Simulation summary

At the EAM (force field) level, Ni2PtFe in P4/mmm, #123 shows a wavenumber of the lowest-lying optical phonon at the Brillouin zone centre (negative if imaginary) of 149.3 cm-1.
According to MEAM (force field), MnCo2Fe9 in P4/mmm, #123 has a wavenumber of the lowest-lying optical phonon at the Brillouin zone centre (negative if imaginary) of 84.59 cm-1.
At the rVV10 level, IrAg2Cl6 in R-3, #148 shows a wavenumber of the lowest-lying optical phonon at the Brillouin zone centre (negative if imaginary) of 29.66 cm-1.
According to GGA-PBEsol, PdRu3Zr8 in P4/mmm, #123 has a wavenumber of the lowest-lying optical phonon at the Brillouin zone centre (negative if imaginary) of 42.51 cm-1.
According to GGA-PBEsol, RuLaSi2 in Cmcm, #63 has a wavenumber of the lowest-lying optical phonon at the Brillouin zone centre (negative if imaginary) of 98.35 cm-1.
According to PET-OMAD-S (machine-learned potential), GaIn5N5As in P3m1, #156 has a wavenumber of the lowest-lying optical phonon at the Brillouin zone centre (negative if imaginary) of 26.60 cm-1.
At the PET-OMat-S (machine-learned potential) level, HfPd3Si4 in Pm shows a wavenumber of the lowest-lying optical phonon at the Brillouin zone centre (negative if imaginary) of 72.54 cm-1.
According to PET-OMat-S (machine-learned potential), Ru4VSc3 in R-3m, #166 has a wavenumber of the lowest-lying optical phonon at the Brillouin zone centre (negative if imaginary) of 126.0 cm-1.